We ran DFT (r2SCAN) on V8O15 in No. 12 and found that its ⟨γ⟩_Wulff is 0.59 J/m2, its dominant facet family's share of the equilibrium crystal shape (ECS) area is 44 %, its flatness of the minimum-surface-energy crystal shape is 1.64, its particle elongation (Gibbs–Wulff construction) is 1.02 and its energy of formation of a 5 nm nanocrystal is -2.506 eV per atom. When WIr4Bi in No. 139 is calculated with DFT (r2SCAN), the ⟨γ⟩_Wulff is 0.47 J/m2, the dominant facet family's share of the equilibrium crystal shape (ECS) area is 85 %, the flatness of the minimum-surface-energy crystal shape is 11.85, the particle elongation (Gibbs–Wulff construction) is 1 and the Wulff shape sphericity Ψ is 0.41. When Ba4Ni2Ir3In in No. 10 is calculated with DFT (r2SCAN), the ⟨γ⟩_Wulff is 0.40 J/m2, the dominant facet family's share of the equilibrium crystal shape (ECS) area is 58 %, the flatness of the minimum-surface-energy crystal shape is 3.1, the particle elongation (Gibbs–Wulff construction) is 1.02, the Wulff shape sphericity Ψ is 0.74 and the energy of formation of a 5 nm nanocrystal is -0.077 eV per atom. We ran r2SCAN+rVV10 on Bi3ScS6 in No. 206 and found that its ⟨γ⟩_Wulff is 0.46 J/m2, its dominant facet family's share of the equilibrium crystal shape (ECS) area is 49 %, its flatness of the minimum-surface-energy crystal shape is 1, its particle elongation (Gibbs–Wulff construction) is 1, its Wulff shape sphericity Ψ is 0.95 and its energy of formation of a 5 nm nanocrystal is -0.748 eV per atom. When Li2SrRuSi in No. 129 (face: (0 0 1)) is calculated with DFT (r2SCAN), the ⟨γ⟩_Wulff is 0.69 J/m2, the flatness of the minimum-surface-energy crystal shape is 1.94, the particle elongation (Gibbs–Wulff construction) is 1, the Wulff shape sphericity Ψ is 0.85 and the energy of formation of a 5 nm nanocrystal is -0.223 eV per atom. When GaSn2Bi in No. 122 (face: (0 0 1)) is calculated with r2SCAN+rVV10, the ⟨γ⟩_Wulff is 0.59 J/m2, the flatness of the minimum-surface-energy crystal shape is 1.03, the particle elongation (Gibbs–Wulff construction) is 1, the Wulff shape sphericity Ψ is 0.93, the energy of formation of a 5 nm nanocrystal is 0.210 eV per atom and the area fraction of {001} facets in the Wulff shape is 7 %. When NiRu3Os6Cu6Zn2H2 in P3m1 is calculated with DFT (r2SCAN), the ⟨γ⟩_Wulff is 0.62 J/m2, the dominant facet family's share of the equilibrium crystal shape (ECS) area is 82 %, the flatness of the minimum-surface-energy crystal shape is 8.41, the particle elongation (Gibbs–Wulff construction) is 1 and the Wulff shape sphericity Ψ is 0.48. When Nd4TeSe5 in No. 82 is calculated with DFT (r2SCAN), the ⟨γ⟩_Wulff is 0.53 J/m2, the flatness of the minimum-surface-energy crystal shape is 1.21, the particle elongation (Gibbs–Wulff construction) is 1, the Wulff shape sphericity Ψ is 0.93 and the energy of formation of a 5 nm nanocrystal is -1.969 eV per atom. When Ta17Sb3Se4 in Cmm2 is calculated with DFT (r2SCAN), the ⟨γ⟩_Wulff is 0.55 J/m2, the dominant facet family's share of the equilibrium crystal shape (ECS) area is 75 %, the flatness of the minimum-surface-energy crystal shape is 6.18, the particle elongation (Gibbs–Wulff construction) is 1.02, the Wulff shape sphericity Ψ is 0.56 and the energy of formation of a 5 nm nanocrystal is -0.089 eV per atom. We ran DFT (r2SCAN) on Hf2Zr6C7 in No. 225 and found that its ⟨γ⟩_Wulff is 1.76 J/m2, its dominant facet family's share of the equilibrium crystal shape (ECS) area is 100 %, its flatness of the minimum-surface-energy crystal shape is 1, its particle elongation (Gibbs–Wulff construction) is 1, its Wulff shape sphericity Ψ is 0.81 and its energy of formation of a 5 nm nanocrystal is -0.750 eV per atom. We ran DFT (r2SCAN) on KMn2Fe8GaAs4 in No. 83 and found that its ⟨γ⟩_Wulff is 1.07 J/m2, its dominant facet family's share of the equilibrium crystal shape (ECS) area is 52 %, its flatness of the minimum-surface-energy crystal shape is 1, its particle elongation (Gibbs–Wulff construction) is 1.33, its Wulff shape sphericity Ψ is 0.91 and its energy of formation of a 5 nm nanocrystal is -0.031 eV per atom. We ran r2SCAN+U on CuTaO3 in No. 167 (remark: with most of the surface rearranged) and found that its ⟨γ⟩_Wulff is 0.99 J/m2, its dominant facet family's share of the equilibrium crystal shape (ECS) area is 29 %, its flatness of the minimum-surface-energy crystal shape is 1, its particle elongation (Gibbs–Wulff construction) is 1.05, its Wulff shape sphericity Ψ is 0.96 and its energy of formation of a 5 nm nanocrystal is -2.277 eV per atom. We ran DFT (PBEsol) on Sr2Th3Hf5N10 in C2/m and found that its ⟨γ⟩_Wulff is 1.10 J/m2, its dominant facet family's share of the equilibrium crystal shape (ECS) area is 59 %, its flatness of the minimum-surface-energy crystal shape is 1.36, its particle elongation (Gibbs–Wulff construction) is 1.05, its Wulff shape sphericity Ψ is 0.80 and its energy of formation of a 5 nm nanocrystal is -1.512 eV per atom. We ran DFT (r2SCAN) on VBO4 in I-4 and found that its ⟨γ⟩_Wulff is 0.30 J/m2, its dominant facet family's share of the equilibrium crystal shape (ECS) area is 54 %, its flatness of the minimum-surface-energy crystal shape is 1, its particle elongation (Gibbs–Wulff construction) is 1.24, its Wulff shape sphericity Ψ is 0.89 and its energy of formation of a 5 nm nanocrystal is -2.454 eV per atom. We ran DFT (r2SCAN) on Pt5Hg2Al in No. 123 (face: (0 0 1)) (remark: with most of the surface rearranged) and found that its ⟨γ⟩_Wulff is 1.16 J/m2, its dominant facet family's share of the equilibrium crystal shape (ECS) area is 43 %, its flatness of the minimum-surface-energy crystal shape is 1.13, its particle elongation (Gibbs–Wulff construction) is 1, its Wulff shape sphericity Ψ is 0.94 and its energy of formation of a 5 nm nanocrystal is -0.184 eV per atom. We ran r2SCAN+rVV10 on CsZr2Ti4GaSi9Te2 in No. 115 and found that its ⟨γ⟩_Wulff is 0.62 J/m2, its dominant facet family's share of the equilibrium crystal shape (ECS) area is 72 %, its flatness of the minimum-surface-energy crystal shape is 4.9, its particle elongation (Gibbs–Wulff construction) is 1, its Wulff shape sphericity Ψ is 0.61 and its energy of formation of a 5 nm nanocrystal is -0.575 eV per atom. We ran r2SCAN+U on Ca2Fe2O5 in No. 55 (remark: with most of the surface rearranged) and found that its ⟨γ⟩_Wulff is 1.12 J/m2, its flatness of the minimum-surface-energy crystal shape is 1.05, its particle elongation (Gibbs–Wulff construction) is 1 and its energy of formation of a 5 nm nanocrystal is -2.305 eV per atom. We ran r2SCAN+rVV10 on Sc2ZrTe4 in P21/m and found that its ⟨γ⟩_Wulff is 0.62 J/m2, its dominant facet family's share of the equilibrium crystal shape (ECS) area is 21 %, its flatness of the minimum-surface-energy crystal shape is 1.4, its particle elongation (Gibbs–Wulff construction) is 1, its Wulff shape sphericity Ψ is 0.92 and its energy of formation of a 5 nm nanocrystal is -1.168 eV per atom. When D022 VAl3 in No. 139 is calculated with DFT (r2SCAN), the ⟨γ⟩_Wulff is 1.80 J/m2, the flatness of the minimum-surface-energy crystal shape is 1, the particle elongation (Gibbs–Wulff construction) is 1.08, the Wulff shape sphericity Ψ is 0.91 and the energy of formation of a 5 nm nanocrystal is -0.123 eV per atom. When Na2Sr3LaCuZn4Si5 in No. 160 is calculated with r2SCAN+rVV10, the ⟨γ⟩_Wulff is 0.56 J/m2, the dominant facet family's share of the equilibrium crystal shape (ECS) area is 66 %, the flatness of the minimum-surface-energy crystal shape is 3.9, the particle elongation (Gibbs–Wulff construction) is 1, the Wulff shape sphericity Ψ is 0.69 and the energy of formation of a 5 nm nanocrystal is -0.297 eV per atom. When NaY11C6 in No. 166 is calculated with DFT (r2SCAN), the ⟨γ⟩_Wulff is 0.67 J/m2, the dominant facet family's share of the equilibrium crystal shape (ECS) area is 61 %, the flatness of the minimum-surface-energy crystal shape is 2.9, the particle elongation (Gibbs–Wulff construction) is 1, the Wulff shape sphericity Ψ is 0.73 and the energy of formation of a 5 nm nanocrystal is -0.172 eV per atom. When monoclinic InGaO3 in No. 12 is calculated with DFT (PBEsol), the ⟨γ⟩_Wulff is 0.81 J/m2, the dominant facet family's share of the equilibrium crystal shape (ECS) area is 48 %, the flatness of the minimum-surface-energy crystal shape is 1.91, the particle elongation (Gibbs–Wulff construction) is 1.33, the Wulff shape sphericity Ψ is 0.80 and the energy of formation of a 5 nm nanocrystal is -1.688 eV per atom. When CsSe4S5 in No. 2 is calculated with r2SCAN+rVV10, the ⟨γ⟩_Wulff is 0.17 J/m2, the dominant facet family's share of the equilibrium crystal shape (ECS) area is 23 %, the flatness of the minimum-surface-energy crystal shape is 1.44, the particle elongation (Gibbs–Wulff construction) is 1.06, the Wulff shape sphericity Ψ is 0.89 and the energy of formation of a 5 nm nanocrystal is -0.198 eV per atom. We ran DFT (r2SCAN) on LaY2Ni2CuSi5S in No. 59 and found that its ⟨γ⟩_Wulff is 0.69 J/m2, its dominant facet family's share of the equilibrium crystal shape (ECS) area is 64 %, its flatness of the minimum-surface-energy crystal shape is 3.42, its particle elongation (Gibbs–Wulff construction) is 1.04, its Wulff shape sphericity Ψ is 0.71 and its energy of formation of a 5 nm nanocrystal is -0.871 eV per atom. When Sc3Al5O12 in No. 230 is calculated with DFT (r2SCAN) (remark: with most of the surface rearranged), the ⟨γ⟩_Wulff is 1.80 J/m2, the flatness of the minimum-surface-energy crystal shape is 1, the particle elongation (Gibbs–Wulff construction) is 1, the Wulff shape sphericity Ψ is 0.95 and the energy of formation of a 5 nm nanocrystal is -3.347 eV per atom. We ran r2SCAN+rVV10 on Cs2Mo6Te3Se3 in P-6 and found that its ⟨γ⟩_Wulff is 0.36 J/m2, its dominant facet family's share of the equilibrium crystal shape (ECS) area is 80 %, its flatness of the minimum-surface-energy crystal shape is 1, its particle elongation (Gibbs–Wulff construction) is 3.5, its Wulff shape sphericity Ψ is 0.78 and its energy of formation of a 5 nm nanocrystal is -0.628 eV per atom. We ran DFT (r2SCAN) on Tl2TiNb12O33 in No. 65 and found that its ⟨γ⟩_Wulff is 0.33 J/m2, its dominant facet family's share of the equilibrium crystal shape (ECS) area is 70 %, its flatness of the minimum-surface-energy crystal shape is 5.46, its particle elongation (Gibbs–Wulff construction) is 1.23, its Wulff shape sphericity Ψ is 0.57 and its energy of formation of a 5 nm nanocrystal is -2.727 eV per atom. We ran DFT (r2SCAN) on Ti10Sn2C9 in P-3m1 (face: (0 1 8)) and found that its ⟨γ⟩_Wulff is 0.67 J/m2, its dominant facet family's share of the equilibrium crystal shape (ECS) area is 70 %, its flatness of the minimum-surface-energy crystal shape is 5.45, its particle elongation (Gibbs–Wulff construction) is 1, its Wulff shape sphericity Ψ is 0.56 and its energy of formation of a 5 nm nanocrystal is -0.756 eV per atom. We ran DFT (r2SCAN) on KNb3O8 in No. 63 and found that its ⟨γ⟩_Wulff is 0.45 J/m2, its dominant facet family's share of the equilibrium crystal shape (ECS) area is 53 %, its flatness of the minimum-surface-energy crystal shape is 3.07, its particle elongation (Gibbs–Wulff construction) is 1.05, its Wulff shape sphericity Ψ is 0.75 and its energy of formation of a 5 nm nanocrystal is -2.784 eV per atom. We ran DFT (r2SCAN) on Zr6GeN2Te in No. 59 (face: (0 0 1)) and found that its ⟨γ⟩_Wulff is 1.38 J/m2, its dominant facet family's share of the equilibrium crystal shape (ECS) area is 30 %, its flatness of the minimum-surface-energy crystal shape is 1.53, its particle elongation (Gibbs–Wulff construction) is 1.26, its Wulff shape sphericity Ψ is 0.89 and its energy of formation of a 5 nm nanocrystal is -1.053 eV per atom. When Bi7Te5 in P-3m1 is calculated with r2SCAN+D4, the ⟨γ⟩_Wulff is 0.29 J/m2, the dominant facet family's share of the equilibrium crystal shape (ECS) area is 46 %, the flatness of the minimum-surface-energy crystal shape is 1.94, the particle elongation (Gibbs–Wulff construction) is 1, the Wulff shape sphericity Ψ is 0.84 and the energy of formation of a 5 nm nanocrystal is -0.073 eV per atom. We ran r2SCAN+rVV10 on BaSe2 in No. 140 and found that its ⟨γ⟩_Wulff is 0.57 J/m2, its dominant facet family's share of the equilibrium crystal shape (ECS) area is 64 %, its flatness of the minimum-surface-energy crystal shape is 1.12, its particle elongation (Gibbs–Wulff construction) is 1, its Wulff shape sphericity Ψ is 0.91 and its energy of formation of a 5 nm nanocrystal is -1.484 eV per atom.